DFT results

At the r²SCAN0 level, Cd3ZnSe3Te [Cm] (at 4.5 GPa) shows a calculated bandgap of 2.45 eV. At the rVV10 level, rhombohedral ScSb3Se2Te4 [R3m] shows a calculated bandgap of 0.19 eV. According to HSE06, rhombohedral strontium lead tin oxide (SrPbSn2O6) [R3] has a calculated bandgap of 3.66 eV. According to N12, tetragonal nickel tantalum oxide (NiTaO4) [I-4m2] has a calculated bandgap of 0.00 eV. At the HSE06 level, rhombohedral CsSbS2 [R3m] shows a calculated bandgap of 1.26 eV. According to rMS-RPBEl, tetragonal La3Au intermetallic [P4/mmm] has a calculated bandgap of 0.00 eV. At the EV93 level, Cd3SbClI2 [Pm] shows a calculated bandgap of 1.01 eV. According to PBEsol+D3(BJ), monoclinic Sr2SiO4 [P21/m] has a calculated bandgap of 4.48 eV. At the HSE06 level, full-Heusler AlFeCo2 (biaxial ε∥ = -2%, (001) plane) shows a calculated bandgap of 0.00 eV. At the HSE06 level, monoclinic AgSn intermetallic [P2/m] shows a calculated bandgap of 0.00 eV. At the PBEsol+DMFT level, hexagonal niobium selenide (NbSe2) [P63/mmc] shows a calculated bandgap of 0.00 eV. Experiment gives it a band gap of 0 eV (a metal, no gap). According to HSE06, Ru4NiAl5 [P4/mmm] has a calculated bandgap of 0.00 eV. At the HSE06 level, trigonal ZrBaAs2O8 [P-3m1] shows a calculated bandgap of 5.60 eV. According to HISS, W5Nb3 [P-4m2] (on the lattice of W5Mo3) has a calculated bandgap of 0.00 eV. According to r2SCAN, cubic lithium silver telluride (LiAgTe) [F-43m] has a calculated bandgap of 0.78 eV. At the HSE06 level, orthorhombic IrRu2 intermetallic [Immm] shows a calculated bandgap of 0.00 eV.